Computed values

At the r2SCAN on HSE06 geometries level, the fluorine-arsenic pair (F(i)–As(Si)) in diamond cubic silicon in Fd-3m (charge +1, spin 1/2, about Cs symmetry, nucleus: Si with 4 Si at 2.32 to 2.35 Å, 2.32 Å from the atom with the most spin, mean of 2 alike) (remark: this charge is never the stable one; probably depends on the cell's size) shows a Voronoi atomic spin population ρ of 0.038 electrons. At the HSE06 level, the hydrogen-magnesium pair (H(i)–Mg(Si)) in 4H-silicon carbide in P6_3mc (4H polytype, charge 0, spin 1/2, on the quasi-cubic site of Si, about C1 symmetry, nucleus: Si with 4 C at 1.85 to 1.89 Å, 1.85 Å from the atom with the most spin, the higher in isotropic coupling's size of 2 such) shows a Voronoi atomic spin population ρ of 0.004 electrons, a s-orbital spin population in the atom's PAW sphere of -0.003 electrons, a net p-electron spin within the atom's projector augmented-wave sphere of -0.004 electrons and a d-orbital spin population in the atom's PAW sphere of 0.010 electrons. At the HSE06 level, an iron-on-silicon substitution in alpha-quartz silica in P3_221 (charge -2, spin 2, about C2 symmetry, nucleus: Si with 4 O at 1.55 to 1.65 Å, 3.14 Å from the atom with the most spin, mean of 2 alike) shows a Voronoi atomic spin population ρ of 0.008 electrons, a s-orbital spin population in the atom's PAW sphere of 0.001 electrons, a net p-electron spin within the atom's projector augmented-wave sphere of 0.003 electrons and a d-orbital spin population in the atom's PAW sphere of 0.003 electrons. At the PBEsol on HSE06 geometries level, Fe on Si's site in beta-Si3N4 in P63/m (charge +1, spin 5/2, about Cs symmetry, nucleus: Si with 4 N at 1.72 to 1.76 Å, 3.17 Å from the atom with the most spin) (remark: a state with opposed spins is lower; not HSE06's ground state; not a gapped ground state in this method) shows a Voronoi atomic spin population ρ of 0.006 electrons. According to HSE06, interstitial Ti in monoclinic HfO2 in P21/c (charge -1, spin 1/2, about C1 symmetry, nucleus: Hf with 7 O at 2.10 to 2.28 Å and 1 Ti at 2.58 Å, 2.58 Å from the atom with the most spin) has a Voronoi atomic spin population ρ of 0.230 electrons, a s-orbital spin population in the atom's PAW sphere of 0.003 electrons, a net p-electron spin within the atom's projector augmented-wave sphere of 0.006 electrons and a d-orbital spin population in the atom's PAW sphere of 0.187 electrons.